{"compound": "amorphous InGaZnO4", "system": "In atom (bonded to 5 O; 2.97 Å from the defect) at interstitial H (charge -1; as a hydroxyl; nearest metals Zn at 2.6 Å, Ga at 2.7 Å, In at 2.7 Å, Zn at 2.8 Å and Ga at 2.8 Å)", "method": "r2SCAN", "remark": "such values missed their lab check, which had only other elements; a learned potential made the glass; metals trap two of the electrons, and in HSE06 such forms are almost never as stable as charge +1", "nuclear quadrupole interaction constant C_Q(¹¹⁵In) [MHz]": -139, "asymmetry parameter η of the electric field gradient tensor": 0.24}